Computed values

Within r²SCAN+rVV10, the reaction C2F3O2* + H2O → CF3COOH + OH* at a full inhibitor layer of CF3COOH (bound by CF3COOH + OH* → C2O2F3* + H2O; 4.2 per nm²) on amorphous HfO2 with 6.7 OH per nm² (1.19 nm² cell) (remark: one patch of a glass that a learned potential made) is found to have a Bader charge of the reacting H atom at the transition state of 0.66 e.
The reaction [C4H9O3P]H* + MoO2Cl2 → [C4H9O3P]MoOCl2(OH)* at a full inhibitor layer of butylphosphonic acid (bound by BuPO3H2 → PC4H10O3* + ½ H2; 5.4 per nm²), less one molecule per cell, on bare Co(0001) (1.47 nm² cell) was studied in r²SCAN+rVV10, where its Bader charge of the reacting H atom at the transition state equals 0.63 e and its Bader charge of the reacting Mo atom at the transition state equals 2.21 e.
Within r²SCAN+rVV10, the reaction O-H* + GaCl3 → O-GaCl2* + HCl at a full inhibitor layer of aniline (bound by aniline + OH* → C6H6N* + H2O; 4.5 per nm²) on amorphous Al2O3 film surface with an areal OH density of 7.2/nm² (lateral cell area: 1.11 nm²) (remark: one patch of a glass that a learned potential made; the slab has a lower form) is found to have a Bader charge of the reacting H atom at the transition state of 0.57 e, a Bader charge of the reacting Ga atom at the transition state of 1.78 e and a Bader charge of the reacting Cl atom at the transition state of -0.62 e.